Computed values

Compound  Symmetry  Method  Remark  Result
monoclinic Cu2Ga2TeS3  C2  r²SCAN  signs depend on the cell's orientation  Pockels coefficient (r43) 2.87 pm/V; Pockels coefficient (r32) 2.50 pm/V; Pockels coefficient (r63) 2.05 pm/V; Pockels coefficient (r52) 1.95 pm/V; Pockels coefficient (r41) 1.91 pm/V; Pockels coefficient (r22) 1.85 pm/V
monoclinic InNb3O9  P2_1  r²SCAN  signs depend on the cell's orientation  Pockels coefficient (r22) 13.5 pm/V; Pockels coefficient (r43) -6.75 pm/V; Pockels coefficient (r12) 4.67 pm/V; Pockels coefficient (r32) 2.85 pm/V; Pockels coefficient (r61) -1.56 pm/V; Pockels coefficient (r63) -1.46 pm/V
MgGa2Te3Se  P1  r²SCAN and r²SCAN+rVV10  signs depend on the cell's orientation  Pockels coefficient (r41) 4.71 pm/V; Pockels coefficient (r52) 4.69 pm/V; Pockels coefficient (r63) 4.41 pm/V; Pockels coefficient (r23) 1.45 pm/V; Pockels coefficient (r51) -1.40 pm/V; Pockels coefficient (r13) -1.27 pm/V
LiBaAs  P-6m2  r²SCAN and r²SCAN+rVV10  signs depend on the cell's orientation  Pockels coefficient (r22) -5.79 pm/V
rhombohedral Li7NbO6  R3  r²SCAN  signs depend on the cell's orientation  Pockels coefficient (r22) 1.06 pm/V; Pockels coefficient (r33) 0.78 pm/V; Pockels coefficient (r51) 0.42 pm/V; Pockels coefficient (r41) -0.23 pm/V; Pockels coefficient (r11) 0.04 pm/V; Pockels coefficient (r13) 0.02 pm/V
ZrTiO4  P1  r²SCAN  signs depend on the cell's orientation  Pockels coefficient (r42) -0.39 pm/V; Pockels coefficient (r52) 0.25 pm/V; Pockels coefficient (r51) 0.24 pm/V; Pockels coefficient (r21) -0.22 pm/V; Pockels coefficient (r63) -0.12 pm/V; Pockels coefficient (r11) -0.01 pm/V
monoclinic Bi10Mo3O24  C2  r²SCAN  signs depend on the cell's orientation  Pockels coefficient (r32) 0.07 pm/V; Pockels coefficient (r41) 0.00 pm/V
α-BiBO  C2  r²SCAN  signs depend on the cell's orientation  Pockels coefficient (r52) 1.28 pm/V; Pockels coefficient (r43) -1.24 pm/V